DFT results

PBEsol gives RaPtBr6 in R-3m a computed band gap of 0.67 eV.

PBEsol gives a neutral Ag vacancy in Ca2Ag in I4/mcm (24-atom cell, Ag-rich) a defect formation energy of 0.90 eV.

HSE06 gives a La-on-Sr substitution in cubic perovskite strontium ferrate(IV) (1 in every 7 substituted) a net spin magnetisation per cell of 29 μB and a maximum local spin moment of 3.708 μB.

PET-MAD-S 1.6 (machine-learned potential) predicts that Zr5Cu2Ga in I4/mmm (remark: doubtful: it relaxed to a cell whose proportions differ from the given one's by over 8%) has a cell volume per atom of 18.7 A^3/atom.

r2SCAN-L gives La2Rh2Pd(100) in P4/mbm (thickness t = 11.0 Å) a computed band gap of 0.00 eV.

LDA predicts that a neutral Al interstitial in InGa2AlO6 in R-3 (pure-element reservoirs, 40-atom supercell) (remark: doubtful: it includes the strain energy of another functional's geometry) has a defect formation energy of -0.19 eV.

r2SCAN+D3(BJ)-ATM gives Na2TaVSe4 in P-6m2 (remark: doubtful: the gap is so narrow that the bands may be crossed or inverted) a computed band gap of 0.13 eV.

BLYP predicts that Ir substituting for Pt in Ca3Pt2In3 in P31m (1 in 6) (remark: doubtful: it includes the strain energy of another functional's geometry) has a substitutional energy of 1.24 eV.

r2SCAN gives a Nb-on-Ta substitution in TaRh in P21/m (1 in every 16 substituted) a density of electronic states g(E) within roughly 0.4 eV on either side of the Fermi level of 0.668 states/eV per atom.

r2SCAN+D3(BJ) predicts that a two-dimensional (2D) nanosheet of InGaSe3 in P21/m (3-layer stack) (remark: doubtful) has a VBM depth below vacuum of 5.79 eV.

MACE-MPA-0 (machine-learned potential) gives Ta substituting for Y in B2 YIn in Pm-3m (1 in 16) a substitutional energy of 2.70 eV.

r2SCAN gives a Si-on-Ga substitution (site 3 of 6) in Ga3N2As in P3m1 (1 in every 18 substituted) a density of electronic states g(E) within roughly 0.4 eV on either side of the Fermi level of 0.138 states/eV per atom.

AM05 predicts that Zn substituting for Co in CoNiCu2 in P-6m2 (25% Zn) has a density of electronic states g(E) within roughly 0.4 eV on either side of the Fermi level of 0.987 states/eV per atom, an electron spin polarization in an energy window around EF of -34.08 %, a net spin magnetisation per cell of 5.213 μB and a maximum local spin moment of 1.643 μB.

r2SCAN predicts that Sn2PbGe2STe4 in P1 has an average Pb nearest-neighbor distance of 2.949 Å.

HSE06 predicts that FeAl6Ge2(10-10) in P-62m (thickness t = 11.7 Å) has a vacuum work function of 3.87 eV.

HSEsol predicts that the (110) surface of MnFe3CoNi in P4mm (5.2 Å film) has a density of electronic states g(E) within roughly 0.2 eV on either side of the Fermi level of 0.240 states/eV per atom, an electron spin polarization in an energy window around EF of -12.62 % and a maximum local spin moment of 4.004 μB.

PBEsol gives a Zr-on-Hf substitution in HfMoFe4 in F-43m (1 in every 4 substituted) a density of electronic states g(E) within roughly 0.4 eV on either side of the Fermi level of 1.402 states/eV per atom, an electron spin polarization in an energy window around EF of -2.00 %, a net spin magnetisation per cell of 15.65 μB and a maximum local spin moment of 1.173 μB.

r2SCAN+rVV10 predicts that In substituting for Ge in La2GeMoO8 in I-4 (1 in 5) has a substitutional energy of 2.99 eV.

PBEsol predicts that a neutral Se-on-Mo antisite in MoCu3Se4 in P-43m (32-atom cell) has a density of electronic states g(E) within roughly 0.4 eV on either side of the Fermi level of 0.643 states/eV per atom.

PBEsol predicts that a (010)-cut slab of LaPTe (≈8-Å-thick layer with the outermost Te substituted by Se, indices in the ordered crystal's lattice basis) has a VBM depth below vacuum of 4.08 eV.

HSE06 gives a Ga-on-Fe substitution in SrFe2OS2 in Pmmn (12.5% Ga-doped) (remark: not the ground state) a net spin magnetisation per cell of 27 μB and a maximum local spin moment of 3.404 μB.

BEEF-vdW predicts that an Ir-on-Ni substitution in ilmenite nickel titanium trioxide in R-3 (1 in every 8 substituted) has a computed max. energy gap near EF of 0.904 eV and a computed energy separation between the highest filled and lowest empty states of 0.000 eV.

mBEEF gives L12 PdCu3 a density of electronic states g(E) within roughly 0.4 eV on either side of the Fermi level of 0.370 states/eV per atom.

PET-OMAD-S (machine-learned potential) predicts that K4Li2AlGaP4 in I222 has an E_f of -0.61 eV/atom.